Calculated properties

Calculations on the (001) surface of Co5Ni (P2/m) (12.0 Å film) with PBEsol yield a mean distance to the nearest neighbour of 2.405 Å, a distance between the film's outermost nuclei of 9.925 Å and a shortest distance between two atoms of 2.390 Å.